pristine (100) surface of TiN, reaction [C6H6N]* + NiCp2 → C5H5* + [C6H6N]Ni(C5H5) (NiCp2 = bis(cyclopentadienyl)nickel) at a full inhibitor layer of aniline (bound by aniline → C6H6N* + ½ H2; 4.5 per nm²), 1.78 nm² cell, gas at 10 Pa / transition-state theory on r²SCAN+rVV10 (remark: not checked against measurements; a structure isn't fully relaxed; from a constrained structure, not a true saddle; with estimated vibrations) / log10 of the reaction probability per collision (250 °C) -41.6